Formula & Case & Theory & Remark & Core-level O 1s binding energy (from the vacuum level of the adsorbate-free surface, calibrated to one measured line) [eV] & Core-level O 1s binding-energy shift (relative to the substrate's own line) [eV] & Initial-state part of the O 1s shift (relative to the substrate's own line) [eV] & Final-state (screening) part of the O 1s shift (relative to the substrate's own line) [eV] \\
\hline
(001) facet of monoclinic-phase HfO$_{2}$, fluorinated to 7.6 bridging F per nm² & O atom (bonded to C, and to Hf of the surface; accepting an H bond from O) of intact adsorbed acetylacetone (enol), adsorbed at a surface density of 0.95 × 10¹⁴ per cm² & r2SCAN ΔSCF on r2SCAN+rVV10 geometries & its lab check passed, but had no case like this; one of several forms of this termination; the surface is metastable, as it has a lower form & 538.31 & 1.87 & 1.03 & 0.84 \\